Simulation summary

Ti5V3C4 in Cm, No. 8, neutral C vacancy defect (site 1 of 4), simulation box of 36 atoms by MS-B86bl => density of electronic states g(E) within roughly 0.4 eV on either side of the Fermi level 0.763 states/eV per atom